Q: What does B3LYP-D4/C-PCM with no outer waters give for the aqueous species La(C<sub>5</sub>H<sub>7</sub>O<sub>2</sub>)(OH)(H<sub>2</sub>O)<sub>4</sub>⁺ (distorted pentagonal bipyramidal, singlet, ligand bound by 2 carbonyl O; ligand, in any protonation state: acetylacetonate)?
A: The shortest bond length from La to the ligand's carbonyl O is 2.487 Å, the longest bond length from La to the ligand's carbonyl O is 2.494 Å, the La–OH distance is 2.305 angstrom, the shortest La–O(aqua) bond length is 2.658 angstrom and the longest La–O(aqua) distance is 2.702 angstrom.